Simulation summary

HCl adsorbed on bare NiAl(110), coverage 1.08 per nm², intact; r2SCAN+rVV10 in VASP (remark: this method missed its lab check); adsorption energy (negative if bound): -0.24 eV
atomic O adsorbed on chlorinated monoclinic HfO2(-111), with 2.3 terminal Cl and 6.9 bridging Cl per nm², θ = 0.76 nm⁻²; r2SCAN+rVV10 (remark: not checked against measurements; a bond of the surface opens); adsorption energy (negative if bound): -4.39 eV; adsorption energy (against half a free O2 molecule): -1.55 eV
GeCl2-adsorbed hydroxylated α-Al2O3 (0001) surface, 15.3 bridging OH groups/nm², molecularly adsorbed at 0.73 per nm²; rev-vdW-DF2//r2SCAN+rVV10 (remark: not checked against measurements); adsorption energy (negative if bound): -1.40 eV
Hf(NEt2)4 adsorbed on α-cristobalite SiO2(101) with 2.4 OSiMe3 and 2.4 OH per nm², molecularly adsorbed at 0.61 per nm²; ωB97M-V//r2SCAN+rVV10 (remark: not checked against measurements; one of several forms of this termination); adsorption energy (negative if bound): -1.10 eV
tBuCOOH adsorbed on β-Si3N4(0001) with 6.0 NH2 and 6.0 NH per nm², molecularly adsorbed at 0.67 per nm²; ωB97M-V//r2SCAN+rVV10 (remark: not checked against measurements); adsorption energy (negative if bound): -0.81 eV
SiH2(NHtBu)2 adsorbed on bare cubic TaN(100), distorted, molecularly adsorbed at 0.65 per nm²; r2SCAN+rVV10 (remark: this method missed its lab check; the thin slab distorts; the surface is metastable, as it has a lower form); adsorption energy (negative if bound): -3.05 eV
RuO4 adsorbed on bare Rh(111), coverage 1.01 per nm², intact; vdW-DF2 (remark: the same calculation in r2SCAN+rVV10 missed its lab check; partly dissociated, with a bond stretched by over 18%; at best metastable, as a reacted form is lower in r2SCAN+rVV10); adsorption energy (negative if bound): -2.20 eV
OH adsorbed on Si(100)-(2×1), with one OH and one H on each dimer, and every OH on the same side of the row, molecularly adsorbed at 0.85 per nm²; r2SCAN+rVV10 (remark: not checked against measurements; at best metastable, as a reacted form is lower in r2SCAN+rVV10; a bond of the surface opens); adsorption energy (negative if bound): -2.75 eV
HCOOH adsorbed at the fluorinated (10-10) face of wurtzite ZnO, 11.9 F per square nanometre, molecularly adsorbed at 0.75 per nm²; rev-vdW-DF2//r2SCAN+rVV10 (remark: not checked against measurements; the surface is metastable, as it has a lower form; at best metastable, as a reacted form is lower in r2SCAN+rVV10); adsorption energy (negative if bound): -0.94 eV
PhSH adsorbed on Co(0001), with a full layer of H in fcc hollows, molecularly adsorbed at 1.19 per nm²; r2SCAN+rVV10 (remark: not checked against measurements); adsorption energy (negative if bound): -0.68 eV
AlMe2Cl adsorbed on Si0.5Ge0.5(100), with OH on each dimer's Si and H on its Ge, on alternate sides of the row, coverage 0.82 per nm², intact; r2SCAN+rVV10 (remark: not checked against measurements; one random arrangement of the alloy; counts from the monomer, though the vapour can be largely dimers); adsorption energy (negative if bound): -1.60 eV
OH(ads) on TiN(111) with NH termination, one NH on every next nitrogen lattice site, molecularly adsorbed at 1.08 per nm²; rev-vdW-DF2 (remark: not checked against measurements; an idealized termination; a bond of the surface opens); adsorption energy (negative if bound): -2.91 eV
CH3CH2OH* on F-precovered Mo(110), 10.7 F nm⁻², in-plane cell area 1.12 nm²; RPBE//rev-vdW-DF2 (remark: the same calculation in rev-vdW-DF2 missed its lab check on clean surfaces; the layer has a lower arrangement that the search missed); adsorption energy (negative if bound): -0.46 eV; change in adsorption energy from the clean surface (positive if weaker): -0.32 eV
HCHO adsorbed on bare Ir(111), coverage 0.98 per nm², intact; RPBE (remark: the same calculation in r2SCAN+rVV10 missed its lab check; at best metastable, as a reacted form is lower in r2SCAN+rVV10); adsorption energy (negative if bound): -0.20 eV
atomic N adsorbed on 4H-SiC(0001), with one OH on each top Si atom, θ = 1.02 nm⁻²; ωB97M-V//r2SCAN+rVV10 (remark: not checked against measurements; an idealized termination; at best metastable, as a reacted form is lower in r2SCAN+rVV10); adsorption energy (negative if bound): -0.07 eV; adsorption energy (against half a free N2 molecule): 4.94 eV
atomic N on the bare (110) face of rutile TiO2, θ = 0.87 nm⁻²; ωB97M-V//r2SCAN+rVV10 (remark: not checked against measurements; depends on the slab's thickness; at best metastable, as a reacted form is lower in r2SCAN+rVV10); adsorption energy (negative if bound): -0.93 eV; adsorption energy (against half a free N2 molecule): 4.08 eV
AlH3(N(CH3)3) adsorbed on Ru(0001); r2SCAN+rVV10//rev-vdW-DF2 (remark: the same calculation in rev-vdW-DF2 missed its lab check); adsorption energy (negative if bound): -4.76 eV; formation energy (against Al(s), CH4(g), NH3(g) and H2(g)): -1.83 eV
C2H4 adsorbed on the bare (111) facet of Cu, molecularly adsorbed at 1.14 per nm²; RPBE (remark: the same calculation in r2SCAN+rVV10 missed its lab check); adsorption energy (negative if bound): 0.14 eV
SiH3N(CH3)2 on Si-terminated tetragonal MoSi2(112) with 12.1 preadsorbed O atoms per nm², in-plane cell area 1.24 nm²; optB88-vdW//rev-vdW-DF2 (remark: the same calculation in rev-vdW-DF2 missed its lab check on clean surfaces; the surface itself rearranges; the layer has a lower arrangement that the search missed; may include a further rebuilding of the surface); adsorption energy (negative if bound): -1.60 eV; change in adsorption energy from the clean surface (positive if weaker): -0.30 eV
F atom adsorbed on the clean Ti(0001) surface, θ = 0.84 nm⁻²; rev-vdW-DF2 (remark: the same calculation in r2SCAN+rVV10 missed its lab check; the program warned about an electronic state); adsorption energy (negative if bound): -6.75 eV; adsorption energy (against half a free F2 molecule): -5.57 eV
HCHO* on NiSi(010) (Ni/Si termination, cell with b < a < c); r2SCAN+rVV10//rev-vdW-DF2 (remark: the same calculation in rev-vdW-DF2 missed its lab check); adsorption energy (negative if bound): -2.76 eV; formation energy (against CH4(g), H2O(g) and H2(g)): -0.15 eV
amorphous Si2N2O surface (NH2: 1.7 nm⁻², OH: 3.4 nm⁻², NH: 3.4 nm⁻²) with adsorbed AlCl3, molecularly adsorbed at 0.85 per nm²; HSE06-D3//r2SCAN+rVV10 (remark: not checked against measurements; one small patch, and a learned potential made the glass; counts from the monomer, though the vapour can be largely dimers; the surface is metastable, as it has a lower form; a bond of the surface opens); adsorption energy (negative if bound): -2.38 eV
ruthenocene (RuCp2) on the adsorbate-free Ni(111) surface, molecularly adsorbed at 1.20 per nm²; r2SCAN+rVV10 (remark: this method missed its lab check; at best metastable, as a reacted form is lower in r2SCAN+rVV10); adsorption energy (negative if bound): -0.90 eV
EtSH adsorbed on hydroxylated monoclinic ZrO2(-111), with 4.5 bridging OH per nm², molecularly adsorbed at 0.75 per nm²; ωB97M-V//r2SCAN+rVV10 (remark: not checked against measurements; at best metastable, as a reacted form is lower in r2SCAN+rVV10); adsorption energy (negative if bound): -0.94 eV